An O atom (bonded to 2 In and 2 Zn at 1.95 to 2.24 Å) in amorphous form of InGaZnO4 (defect-free, quenched sample 3) was studied in r2SCAN (remark: such values missed their lab check; a learned potential made the glass), where its quadrupole coupling C_Q of ¹⁷O equals 2.04 MHz and its field-gradient asymmetry η equals 0.58.